At the r²SCAN level, silver magnesium fluoride (AgMgF5) (space group P21/m, monoclinic) shows a mass that the first step gives off as F2 of 2.9 %.